Au on Si's site next to interstitial H in diamond cubic Si (Fd-3m) (charge +1, spin 1/2, about C1 symmetry, nucleus: Si with 4 Si at 2.35 to 2.36 Å, 3.78 Å from the atom with the most spin) was studied in PBEsol on HSE06 geometries (remark: the isotropic part lacks core polarization), where its ²⁹Si a_iso equals -12.6 MHz and its anisotropic ²⁹Si hyperfine constant b (A∥ = a + 2b) equals -3.88 MHz.